Task: estimate the harmonic transition-state theory on rev-vdW-DF2 result for the reaction Al(CH3)* → Al* + CH3* on Al/Sc-terminated Al3Sc(111) precovered with 9.5 C per nm² (1.16 nm² cell) (remark: this method missed its lab check on clean surfaces' barriers; the surface itself rearranges; the layer rearranges into a higher form than its reference, and a lower one may exist; the layer has a lower arrangement that the search missed; the barrier may be far too high, as the path may not begin at the reactant's lowest pose; may include a further rebuilding of the surface).
Answer: log10 of the forward rate constant in s⁻¹ at 200 °C 0.3, log10 of the forward rate constant in s⁻¹ at 300 °C 2.5 and log10 of the forward rate constant in s⁻¹ at 400 °C 4.1

Task: estimate the RPBE//rev-vdW-DF2 result for the reaction MoH(EtCp)2* → Mo(EtCp)2* + H* on Mo(110).
Answer: activation energy from the adsorbed reactant 0.04 eV

Q: What does r²SCAN+rVV10 give for a shorted MIM capacitor with a wurtzite Al0.67Sc0.33N(0001) dielectric and Al(111) electrodes (8 cation planes thick, ordered alloy with zigzag chains of the rarer cation, fcc Al strained to fit the film, abrupt single-domain model, with 1 N removed and 1 O added for each outermost cation at its top interface, polarized toward the top interface, planes counted from the interface that the polarization points away from) (remark: not checked against measurements; an electrode reconstructed)?
A: The cation–anion polar displacement along the film normal in cation plane 1 is 0.44 Å, the cation–anion polar displacement along the film normal in cation plane 2 is 0.46 Å, the cation–anion polar displacement along the film normal in cation plane 3 is 0.46 Å, the cation–anion polar displacement along the film normal in cation plane 4 is 0.46 Å, the cation–anion polar displacement along the film normal in cation plane 5 is 0.46 Å and the cation–anion polar displacement along the film normal in cation plane 6 is 0.46 Å.

Task: estimate the B3LYP-D4/C-PCM result for the first intermediate in the aqueous cleavage of the Si-N bond of SiF3-NHSiH3 (a cluster model of silicon nitride) by OH⁻ (3 further explicit waters, etchant at 1 mol/L, associative path; at this point: adduct).
Answer: distance between the central Si and the leaving N 1.735 Å, silicon–oxygen distance in the new bond 1.679 Å and angle θ between the newly formed bond and the bond to the leaving group (LG) 125 degrees